Computed values

Q: What does LAK on r2SCAN geometries give for an H atom (neighbours In at 1.86 Å (which has 4 O), In at 1.90 Å (5 O); nearest O at 2.69 and 2.78 Å) at an O vacancy holding one H (charge +1; as H on metal; the missing O was bonded to 2 In and 1 Ga; nearest metals In at 2.0 Å, In at 2.2 Å, Ga at 2.9 Å, In at 3.3 Å and In at 3.9 Å) in amorphous In-Ga-Zn oxide (In:Ga:Zn = 4:1:1) (remark: such values missed their lab check, which had only other elements; a learned potential made the glass; includes a lasting rearrangement of the glass)?
A: The ²H QCC (C_Q) is 0.080 MHz and the ηQ is 0.01.

Task: estimate the DD-PBE0 on HSE06 geometries result for Al_Ga-Oᵢ in InGaZnO₄ in P2/m (Ga and Zn ordered in rows, charge +1, spin 1/2, about Cs symmetry, nucleus: In with 6 O at 2.09 to 2.27 Å, 3.01 Å from the atom with the most spin, mean of 2 alike) (remark: the isotropic part lacks core polarization).
Answer: ¹¹⁵In isotropic hyperfine constant -68.5 MHz and axial hyperfine parameter b for indium-115 (with A∥ = a + 2b) 6.30 MHz

Q: What does r2SCAN on HSE06 geometries give for Ga_Si-Hᵢ in quartz (SiO₂) in P3₂21 (charge +1, spin 1/2, about C1 symmetry, nucleus: Si with 4 O at 1.58 to 1.70 Å, 1.7 Å from the atom with the most spin) (remark: HSE06, which gave the structure, may spread the hole too far; the isotropic part lacks core polarization)?
A: The Fermi-contact hyperfine coupling a for silicon-29 is 28.0 MHz and the silicon-29 dipolar hyperfine coupling constant (A∥ − A_iso)/2 is 0.42 MHz.

Q: What does r²SCAN give for Cu substituting for Sc at the Σ11 (113)[1-10] symmetric tilt grain boundary in L12 Al3Sc (solute coverage 0.9 atoms/nm²) (remark: not checked against measurements)?
A: The lowest segregation energy relative to the same kind of site in bulk Al₃Sc (negative if bound) is -1.12 eV.

Q: What does r2SCAN+rVV10 give for the reaction HfCp(NMe2)3 → C11H22HfN3* + H* (by C-H scission; HfCp(NMe2)3 = (cyclopentadienyl)tris(dimethylamido)hafnium) at a full inhibitor layer of acetylacetone (enol) (bound by Hacac → C5H7O2* + ½ H2; 2.5 per nm²) on bare Ru(0001) surface (cell footprint 1.57 nm²) (remark: the inhibitors move aside, over an unknown barrier)?
A: The transition-state Bader charge of the reacting C atom is 0.37 e and the transition-state Bader charge of the reacting H atom is -0.14 e.

Task: estimate the r²SCAN result for one He atom captured by the Si monovacancy in TiSi₂ in Fddd (He in 1-fold Ti coordination).
Answer: QTAIM atomic charge q(He) -0.10 e and volume of the He atom's Bader basin 5.4 Å3

Q: What does r2SCAN+rVV10//rev-vdW-DF2 give for AlHCp adsorbed on Al/Co-terminated CoAl(110) (remark: the same calculation in rev-vdW-DF2 missed its lab check; the slab's lower magnetic state isn't used)?
A: The formation energy referenced to solid Al and gas-phase CH₄ and H₂ is 3.64 eV.

Q: What does HSE give for tin atom replacing indium in a free-standing InSe monolayer?
A: The preferred charge state when the Fermi level lies at the middle of the band gap is 1 e, the largest stable q (signed) is 1 e and the lower end of the range of stable charges is -1 e.

Q: What does scalar-relativistic MP2 give for the magnesium–antimony neutral-atom pair in isolation (lowest electronic state found, relative to the separated-atom limit) (remark: not checked against measurements)?
A: The V(r = 0.6 Å) is 679.9 eV, the V(r = 0.7 Å) is 424.2 eV, the V(r = 0.8 Å) is 267.7 eV, the V(r = 0.9 Å) is 166.8 eV, the V(r = 1 Å) is 105.7 eV and the V(r = 1.1 Å) is 68.95 eV.

Task: estimate the r2SCAN+rVV10//rev-vdW-DF2 result for the reaction Al(CH3)2* + CuI* → Al(CH3)2I* + Cu* on Al-terminated θ-CuAl2(001) (remark: the same calculation in rev-vdW-DF2 missed its lab check).
Answer: reaction barrier referenced to the separately adsorbed reactants 0.77 eV

Task: estimate the optB88-vdW//rev-vdW-DF2 result for the reaction Ti(N(CH3)2)2Cl* + Al(CH3)3Cl* → Ti(N(CH3)2)2(CH3)Cl* + Al(CH3)2Cl* on Al-terminated γ-TiAl(110) (remark: the same calculation in rev-vdW-DF2 missed its lab check; a lower minimum lies just before the saddle; only an estimate, as no saddle converged).
Answer: reaction barrier referenced to the separately adsorbed reactants 1.49 eV

Task: estimate the B3LYP-D4/C-PCM with no outer waters result for [Ce(SO₄)(H₂O)₇]⁺ in aqueous solution (dodecahedral, doublet, ligand bound by 1 sulfuryl O; ligand, in any protonation state: sulfate).
Answer: bond length from Ce to the ligand's sulfuryl O 2.397 Å, shortest bond distance between cerium and an aqua ligand 2.569 Å and longest Ce–O(H2O) bond 2.635 Å

Q: What does transition-state theory on r2SCAN+rVV10 give for the reaction Ru(EtCp)2 → C14H17Ru* + H* (by C-H scission; Ru(EtCp)2 = bis(ethylcyclopentadienyl)ruthenium) at a full inhibitor layer of 3-hexyne (bound by hexyne → C6H9* + ½ H2; 3.4 per nm²) on bare Co(0001) surface (surface cell area 1.47 nm², p = 10 Pa) (remark: not checked against measurements; a higher saddle may lie on the way; an unconfirmed saddle; with estimated vibrations)?
A: The Arrhenius activation energy of the surface reaction starting from the adsorbed state at 250 °C is 2.03 eV, the log10 of the pre-exponential factor for the reaction from the adsorbed state in s⁻¹ at 250 °C is 13.1, the log10 of the first-order rate constant for reaction of the adsorbed species, in s⁻¹, at 250 °C is -6.5, the log10(k_rev/s⁻¹) at 250 °C is 9.8 and the decadic logarithm of the reaction probability per incident molecule at 250 °C is -18.7.

Q: What does r2SCAN-D4/SMD//B3LYP-D4 give for the aqueous cleavage of the Si-N bond of Si(NHSiH3)(OSiH3)(OH)-NHSiH3 (a cluster model of silicon oxynitride) by water (helped by H3PO4) (3 further explicit waters, etchant at 1 mol/L, associative path) (remark: this method missed its lab check; in ωB97M-V/SMD it lies below a neighboring minimum, so is no barrier from that side)?
A: The free energy of the hydrogen-transfer transition state TS2 with respect to the isolated reactants at 25 °C is 23.4 kJ mol⁻¹.

Task: estimate the transition-state theory on r2SCAN+rVV10 result for a single Ir adatom on Ir(111) with W in a quarter of its top layer (remark: not checked against measurements; the program warned about an electronic state; the added element's arrangement is assumed).
Answer: k_hop per path along the easiest direction (T = 25 °C) 3.7e-05 s⁻¹, k_hop per path along the easiest direction (T = 100 °C) 0.091 s⁻¹, k_hop per path along the easiest direction (T = 250 °C) 680 s⁻¹ and k_hop per path along the easiest direction (T = 400 °C) 95000 s⁻¹

Q: What does transition-state theory on rev-vdW-DF2//r2SCAN+rVV10 (no better than guessing on published processes) give for the initial uptake of HfCl4 after the inhibitor acetic acid (100 Pa; a layer with a one-molecule gap in each cell wherever it stays) on bare Cu(111) versus amorphous Al2O3 with 7.2 OH per nm² (precursor at 10 Pa) (remark: this method missed its lab check on sticking probabilities; first steps on ideal surfaces, not a film's selectivity; one patch of a glass that a learned potential made; the limits are for a further step that takes 1 s or no time; the slab has a lower form; this approach missed its lab check on selectivity; uptake on Al2O3 is rough; uptake on Cu(111) is rough)?
A: The lower bound on log10 of the ratio of uptake rates, Cu(111) to Al₂O₃, at 150 °C is 0.0, the lower bound on log10 of the ratio of uptake rates, Cu(111) to Al₂O₃, at 350 °C is -2.4, the upper limit of log10(R_Cu(111)/R_Al₂O₃) for uptake at 150 °C is 10.5 and the upper limit of log10(R_Cu(111)/R_Al₂O₃) for uptake at 350 °C is 8.6.